Simulation summary

* Al4 O8 Si1 (F-43m): r²SCAN E_f -2.92 eV/atom
* In4 S3 (C2/m): r²SCAN E_f -0.57 eV/atom
* Gd2MnAl3 (R-3m): r²SCAN E_f -0.49 eV/atom
* strontium metatantalate (P-31m): r²SCAN E_f -3.26 eV/atom
* CsAsO3 (P-421c): r²SCAN E_f -1.66 eV/atom
* B12 Cr2 Nd3 W1 (Cmmm): r²SCAN E_f -0.55 eV/atom
* N1 Tc1 V1 (P4/nmm): r²SCAN E_f -0.85 eV/atom
* Ga1 Li2 Na1 (Fm-3m): r²SCAN E_f -0.10 eV/atom